{"compound": "ScHfSb", "space_group": "P4/nmm", "method": "r²SCAN+rVV10", "mean atomic volume [Å³/atom]": 22.6}
{"compound": "Ba2CaPd3O6", "space_group": "Fmmm, orthorhombic", "method": "HSE06", "theoretical band gap [eV]": 3.06}
{"compound": "MnGe7As8Te20", "space_group": "P1", "method": "HSE06", "theoretical band gap [eV]": 0.66}
{"compound": "Bi2CoFeO6", "space_group": "P4mm, tetragonal", "method": "r2SCAN", "formation energy [eV/atom]": -1.36}
{"compound": "TiZn2Ga(113) surface", "space_group": "P4/mmm, tetragonal", "method": "r2SCAN", "surface energy σ [J m⁻²]": 1.77}
{"compound": "Ag16Mg7Ga8GeF56", "space_group": "C2/m", "method": "r2SCAN", "theoretical band gap [eV]": 2.04}
{"compound": "AlSiTe", "space_group": "R-3m, rhombohedral", "method": "r2SCAN", "bulk modulus [GPa]": 24}
{"compound": "ThFe2SiC(111) surface", "space_group": "Cmcm, orthorhombic", "method": "r2SCAN", "surface energy σ [J m⁻²]": 2.09}
{"compound": "Ba3P6O6N8", "space_group": "P-3", "method": "HSE06", "minimum vertical separation between the two lowest conduction bands near the CBM (HSE06, up to 5 eV) [eV]": 0.23}
{"compound": "Pr3TmO6", "space_group": "R-3, rhombohedral", "method": "PBEsol", "f-electron excitation energy to the unoccupied bands in the Hubbard-I approximation [eV]": 6.1}
{"compound": "β-BiFeO3", "method": "r²SCAN+U+rVV10, without spin-orbit coupling, over all directions", "electron effective mass [m0]": 1.96}
{"compound": "ScAsS(100) surface", "space_group": "Pnma, orthorhombic", "method": "r²SCAN+rVV10", "VBM depth below vacuum [eV]": 5.84}